- (0001)-oriented GaN whose top Ga sites are 75% OH-covered and otherwise H2O-covered, etch step *Ga + *OH + HBr(g) → *Ga-Br + H2O(g) (HBr turning OH into H2O), simulation cell with a 1.05 nm² cross-section parallel to the surface: ωB97M-V//r2SCAN+rVV10 (remark: not checked against measurements; other bonds change too; the polar slab has an unscreened field; the surface is metastable, as it has a lower form) ΔE (separated reactants → separated products) -0.49 eV, energy of reaction from the isolated reactants to the adsorbed products, without desorption -0.59 eV
- Si2H6* → SiH3SiH2* + H* on Ru(10-15) with 2.4 Me-amd per nm², 1.69 nm² cell, Me-amd: N,N'-dimethylacetamidinate: RPBE//rev-vdW-DF2 (remark: not checked against measurements; an adsorbate has partly split; an adsorbed state may be short-lived; it may split as it lands) reaction energy E_rxn, non-interacting separate adsorbates -0.33 eV
- amorphous Si2N2O, reaction Si-N + HCl → Si-Cl + H-N of one molecule with one Si-N bond, mean over 3 typical bonds: rev-vdW-DF2 on r2SCAN+rVV10 geometries (remark: the same calculation in r2SCAN+rVV10 missed its lab check on reaction energies; a learned potential made the glass; many such bonds gave no path; at some sites the attacked bond doesn't fully break) energy change on reaction, starting from the free gas and the gas-free glass (negative when favoured) 1.14 eV
- H loss from adsorbed NH3 to give NH2* and H* on Ir(211) after preadsorption of 1.6 C5H5 per nm², 1.82 nm² of surface per periodic cell: rev-vdW-DF2 (remark: not checked against measurements) reaction energy E_rxn, non-interacting separate adsorbates -0.68 eV
- bare a-InGaZnO4, etch step COF2(g) → COF (on 1 Ga and 1 O) + F (on 2 Zn), with the surface's O-Ga and In-O formed (COF2 breaking its C-F bond), computational cell spanning 1.16 nm² in the surface plane: HSE06-D3(BJ)//r2SCAN+rVV10 (remark: not checked against measurements; one patch of a glass that a learned potential made) reaction energy ΔE_r (product relative to isolated reactants) -1.68 eV
- reaction Ti(N(CH3)2)Cl* → Ti(N(CH3)2)* + Cl* on Si/Ti-terminated Ti5Si3(0001): rev-vdW-DF2 (remark: this method puts whole depositions too far uphill; the program warned about an electronic state) reaction energy E_rxn, non-interacting separate adsorbates -0.39 eV
- the reaction SiBr* + H* → HBr* + Si* on Si-terminated HfSi(210) (axes b < c < a): r2SCAN+rVV10//rev-vdW-DF2 (remark: not checked against measurements) reaction energy E_rxn, non-interacting separate adsorbates 0.99 eV
- reaction Al(C2H5)(hfac)* → Al(C2H5)* + hfac* on Al/Cu-terminated θ-CuAl2(101), hfac: hexafluoroacetylacetonate: RPBE//rev-vdW-DF2 (remark: this method puts whole depositions too far uphill; the surface itself rearranges) reaction energy E_rxn, non-interacting separate adsorbates 1.15 eV
- β-Si3N4(0001) slab capped with 6.0 NH2/nm² and 6.0 NH/nm², etch step (*N)2(*NH)Hf(NH2) + HF(g) → (*N)2(*NH)HfF + NH3(g) (HF replacing NH2; Hf in place of the reacting Si atom; the site also has a dative bond to *NH), computational cell spanning 1.50 nm² in the surface plane: r2SCAN+rVV10 (remark: not checked against measurements) ΔE_rxn with reactants and products at infinite separation -1.38 eV, ΔE_rxn from isolated reactants to adsorbed products (before desorption) -1.85 eV, desorption energy of the gas-phase product 0.46 eV
- H loss from Si3H8* to form SiH3SiH2SiH2* and H* on the Si-terminated (111) facet of C54-type TiSi2 already bearing 5.9 I adatoms per nm², 1.36 nm² of surface per periodic cell: RPBE//rev-vdW-DF2 (remark: not checked against measurements; it may split as it lands; the surface itself rearranges; an adsorbed state may be short-lived; the layer has a lower arrangement that the search missed) reaction energy E_rxn, non-interacting separate adsorbates 0.55 eV
- elementary step RhO(cod)(ads) → RhO(ads) + cod(ads) on Rh(100), cod: 1,5-cyclooctadiene: optB88-vdW//rev-vdW-DF2 (remark: this method puts whole depositions too far uphill) reaction energy E_rxn, non-interacting separate adsorbates 0.49 eV
- the reaction SiI3N(C(CH3)(NCH(CH3)2))(CH(CH3)2)* → SiI2N(C(CH3)(NCH(CH3)2))(CH(CH3)2)* + I* on Ni/Si-terminated NiSi(010) (axes b < a < c): optB88-vdW//rev-vdW-DF2 (remark: not checked against measurements; the surface itself rearranges; a lower, chelated state may have been missed) reaction energy E_rxn, non-interacting separate adsorbates -2.22 eV
- the reaction SiF3N(CH3)2* → SiF2N(CH3)2* + F* on Si-terminated Mo5Si3(110): r2SCAN+rVV10//rev-vdW-DF2 (remark: not checked against measurements) reaction energy E_rxn, non-interacting separate adsorbates -0.62 eV
- bare HfO2(-111) in the monoclinic phase, reaction ZrCp(NMe2)3 → Zr(C5H5)(NMe2)2* + NMe2* (dissociative adsorption), cell cross-section 1.31 nm² parallel to the surface: RPBE//r2SCAN+rVV10 (remark: not checked against measurements) ΔE_rxn from the separated reactants to the product 0.51 eV
- reaction Si3H8* → SiH3SiH2SiH2* + H* on Si-terminated IrSi(011) (axes b < a < c) precovered with 2.5 CH2CHCH2 per nm², 1.57 nm² of surface per periodic cell: optB88-vdW//rev-vdW-DF2 (remark: not checked against measurements; it may split as it lands; the layer rearranges into a higher form than its reference, and a lower one may exist; an adsorbate has partly split; an adsorbed state may be short-lived) reaction energy E_rxn, non-interacting separate adsorbates -1.19 eV
- reaction Ru(dmbd)* → Ru* + dmbd* on Al/Ru-terminated RuAl(110), dmbd: 2,3-dimethylbutadiene: RPBE//rev-vdW-DF2 (remark: this method puts whole depositions too far uphill) reaction energy E_rxn, non-interacting separate adsorbates 0.61 eV
- decomposition of SiH2I2* into SiH2I* and I* over the Mo/Si-terminated (110) facet of MoSi2 in its tetragonal phase: optB88-vdW//rev-vdW-DF2 (remark: not checked against measurements) reaction energy E_rxn, non-interacting separate adsorbates -0.14 eV
- cod(ads) → cyclo[CH2CH2CHCHCH2CHCHCH](ads) + H(ads) on Pt(111), cod: 1,5-cyclooctadiene: RPBE//rev-vdW-DF2 (remark: not checked against measurements) reaction energy E_rxn, non-interacting separate adsorbates -0.11 eV
- elementary step Si3H8* → SiH3SiH2SiH2* + H* on CoSi2(111) (Si termination) with CH2CHCH2 pre-adsorbed at 6.3 per nm², 1.12 nm² of surface per periodic cell: rev-vdW-DF2 (remark: not checked against measurements; the surface itself rearranges; the layer rearranges into a higher form than its reference, and a lower one may exist; an adsorbed state may be short-lived; the search may have missed a lower arrangement of the layer) reaction energy E_rxn, non-interacting separate adsorbates 1.01 eV
- cleavage of Al(C2H5)Cl2* into Al(C2H5)Cl* + Cl* on a D0₂₃ ZrAl3(110) slab terminated by Al: RPBE//rev-vdW-DF2 (remark: this method puts whole depositions too far uphill) reaction energy E_rxn, non-interacting separate adsorbates -0.11 eV
- CC(O)CHC(CF2)O(ads) → CC(O)CHC(CF)O(ads) + F(ads) on Al/Cu-terminated η2-CuAl(001) in the b < c < a axis setting: optB88-vdW//rev-vdW-DF2 (remark: not checked against measurements; the surface itself rearranges) reaction energy E_rxn, non-interacting separate adsorbates -1.72 eV
- HCOOH* dissociation to HCOO* + H* on N(CH3)2/Mo(321) with 3.6 N(CH3)2 species/nm², 1.11 nm² of surface per periodic cell: r2SCAN+rVV10//rev-vdW-DF2 (remark: not checked against measurements) reaction energy E_rxn, non-interacting separate adsorbates -1.59 eV
- amorphous Hf2Si2O5N2 network, reaction Hf-O + HCl → Hf-Cl + H-O of one molecule with one Hf-O bond, one typical bond, r = 1.97 Å, θ(Hf–O–Hf) = 132°, nearest neighbors of attacked Hf: 4 O and 2 N, of leaving O: 2 Hf: PBE0-D3(BJ) on r2SCAN+rVV10 geometries (remark: the same calculation in r2SCAN+rVV10 missed its lab check on reaction energies; a learned potential made the glass; other bonds change too; the search is unsure in glasses with a metal; the molecule falls apart with no barrier; the attacked bond doesn't fully break) energy change on reaction, starting from the free gas and the gas-free glass (negative when favoured) 0.25 eV
- reaction NiCp(NO)* + H* → Ni(NO)* + CpH* on Al-terminated Ni2Al3(10-11): RPBE//rev-vdW-DF2 (remark: this method puts whole depositions too far uphill; a ligand is bound by another atom than usual) reaction energy E_rxn, non-interacting separate adsorbates -0.28 eV
- elementary step AlH(CH3)2* → AlH(CH3)* + CH3* on Al3Sc(111) (Al/Sc termination) precovered with 8.6 CH3 per nm², 1.16 nm² of surface per periodic cell: r2SCAN+rVV10//rev-vdW-DF2 (remark: this method puts whole depositions too far uphill; the layer rearranges into a higher form than its reference, and a lower one may exist) reaction energy E_rxn, non-interacting separate adsorbates 0.98 eV
- AlN(10-10), otherwise clean, reaction SiH3* → SiH2* + H* (decomposition of an adsorbed fragment; the group's H moves to a surface Al atom that is three or more bonds from its site, and its Si atom bonds to a surface N atom that is two bonds from its site) at two bonded surface atoms (Al-H and N-SiH3), calculated in a cell of 1.23 square nanometers: r2SCAN+rVV10 (remark: not checked against measurements) ΔE_rxn (product minus reactant energy) 1.00 eV
- reaction AlH(CH3)2* → AlH(CH3)* + CH3* on Al/Ni-terminated NiAl(110) precovered with 3.0 (EtCp) per nm², 1.64 nm² of surface per periodic cell: rev-vdW-DF2 (remark: this method puts whole depositions too far uphill; an adsorbed state may be short-lived) reaction energy E_rxn, non-interacting separate adsorbates 0.32 eV
- ZrN (100) surface, no adsorbates, etch step *Zr + *NH2 + HBr(g) → *Zr-Br + NH3(g) (HBr turning NH2 into NH3; once the site has reacted with 2 HBr), simulation cell with a 1.36 nm² cross-section parallel to the surface: rev-vdW-DF2//r2SCAN+rVV10 (remark: not checked against measurements; other bonds change too) ΔE (separated reactants → separated products) -1.37 eV
- SiH3CH3* dissociation to CH3* and SiH3* on Si-precovered, Si-terminated NbSi2(10-12) (13.7 added atoms/nm²), 1.53 nm² of surface per periodic cell: RPBE//rev-vdW-DF2 (remark: not checked against measurements; the surface itself rearranges; the layer rearranges into a higher form than its reference, and a lower one may exist; the layer has a lower arrangement that the search missed) reaction energy E_rxn, non-interacting separate adsorbates -1.04 eV
- non-crystalline SiO2 bearing 4.1 fluorine atoms per nm², etch step (*O)SiF3 + *Si-F → *O-*Si + SiF4(g) (SiF4 leaving, with a neighbour's F; once the site has reacted with 2 HF), Si center with bond distances of 1.56, 1.57 and 1.57 Å to F and 1.60 Å to O before reaction, 1.60 Å bond cleaved, 1.45 nm² simulation cell: r2SCAN+rVV10 (remark: this method missed its lab check on desorption; one patch of a glass that a learned potential made; one site of one small amorphous model; the surface is metastable, as it has a lower form) reaction energy E_rxn with the separated products as the final state 2.62 eV, desorption energy of the gas-phase product 0.47 eV
- reaction Si2H6* → SiH3SiH2* + H* on Si-terminated PtSi(011) (axes b < a < c) precovered with 3.8 CH2CHCH2 per nm², 1.58 nm² of surface per periodic cell: optB88-vdW//rev-vdW-DF2 (remark: not checked against measurements) reaction energy E_rxn, non-interacting separate adsorbates -0.79 eV
- otherwise H-covered Ge(110), reaction SiH2CH3* + H* → SiH2* + CH4(g) (elimination from an adsorbed fragment; the group's CH3 leaves with the other site's H) at two bonded surface atoms (Ge-SiH2CH3 and Ge-H), 1.36 nm² cell: rev-vdW-DF2//r2SCAN+rVV10 (remark: not checked against measurements) reaction energy including product desorption, at the best site found 1.26 eV